Simulation summary

baddeleyite (zirconia), Si–Si defect pair (Si<sub>Zr</sub>–Si<sub>Zr</sub>), charge +1, spin 1/2, about C1 symmetry, nucleus: Zr with 7 O at 2.04 to 2.37 Å, 2.16 Å from the atom with the most spin | r²SCAN on HSE06 geometries (remark: the isotropic part lacks core polarization; in a test radical the isotropic part was over 25% off the all-electron value) | axial hyperfine parameter b of ⁹¹Zr (defined by A∥ = a + 2b): -0.37 MHz
HZO (space group Pc), Mg–vacancy defect pair (Mg<sub>Hf</sub>–V<sub>O</sub>), polar orthorhombic phase, Hf and Zr in alternate (001) planes, charge +1, spin 1/2, on the O site with 2 Hf and 1 Zr at a mean 2.11 Å, about C1 symmetry, nucleus: Zr with 7 O at 2.10 to 2.22 Å, 2.15 Å from the atom with the most spin | HSE06 hybrid DFT (remark: this charge is never the stable one; the isotropic part lacks core polarization) | axial hyperfine parameter b of ⁹¹Zr (defined by A∥ = a + 2b): 0.55 MHz